Simulation summary

Task: estimate the ωB97X-D3(BJ) result for gaseous mmp⁻ (singlet, anion of: 1-methoxy-2-methyl-2-propoxyl radical).
Answer: least positive Hirshfeld partial charge among the CH₃ groups -0.11 e, highest net charge on an individual CH₃ group from Hirshfeld population analysis 0.01 e, minimum Hirshfeld charge on a single O atom -0.52 e, highest Hirshfeld charge on any O atom -0.21 e, q_Hirshfeld(CH₂ group) 0.01 e and Hirshfeld charge on the C atom not bonded to H -0.06 e